DFT results

HISS run on monoclinic HfO2 in P21/c, Te on O's site, on the O site with 4 Hf neighbours at a mean 2.20 Å, net spin 1 μB at charge +3 and 0 μB at charge +2, in a metastable form at charge +2 (remark: it has rearranged away from the named sites; one charge is never the lowest (negative U); the host also self-traps holes; such values missed their lab check) finished: vertical emission energy if radiative (hole capture at charge +2) = 1.63 eV, vertical photoionization energy (hole release from charge +3) = 4.36 eV